DFT results

## β-SiC, $\mathrm{Cd_{Si}}$ defect, charge -2, no free-carrier scattering
PBEsol (partly with r2SCAN force constants) + T-matrix and Boltzmann transport results
remark: the same calculation in r2SCAN missed its lab check on dopants that give free carriers; the defect's scattering is probably a little low; may not be converged in the phonon mesh; from a small supercell, whose images affect the defect strongly
phonon thermal conductivity at room temperature and a defect density of 1 × 10¹⁷ cm⁻³: 477 W/(m·K)
lattice thermal conductivity (LTC) with 1 × 10^18 defects/cm^3 at room temperature: 448 W/(m·K)
phonon contribution to the thermal conductivity at room temperature with 1 × 10¹⁹ defects per cm³: 358 W/(m·K)
lattice thermal conductivity at room temperature for a defect concentration of 1 × 10²⁰ cm⁻³: 188 W/(m·K)